First-principles data

- hafnon (HfSiO4), point defect Si(Hf), net charge +2, spin quantum number 1, approx. C1 local symmetry: HSE06 hybrid DFT (remark: a lower, rearranged state exists) net spin on all the Hf atoms -0.02 electrons, net spin on all the O atoms 2.05 electrons, net spin on all the Si atoms -0.03 electrons
- baddeleyite-type HfO2, point defect Nb(Hf), net charge -1, spin quantum number 1, approx. C1 local symmetry: PBEsol on HSE06 geometries net spin on all the Hf atoms 0.20 electrons, net spin on all the Nb atoms 1.31 electrons, net spin on all the O atoms 0.49 electrons
- ordered Hf0.5Zr0.5O2 (space group Pc, no. 7), point defect La(Hf), polar orthorhombic polymorph, (001) planes occupied alternately by hafnium and zirconium, defect with net charge +2, electron spin 3/2 and symmetry close to C1: r²SCAN on HSE06 geometries (remark: a lower, rearranged state exists; the defect's images may have set the spin's place) net spin on all the Hf atoms -0.05 electrons, net spin on all the La atoms 0.04 electrons, net spin on all the O atoms 3.05 electrons, net spin on all the Zr atoms -0.05 electrons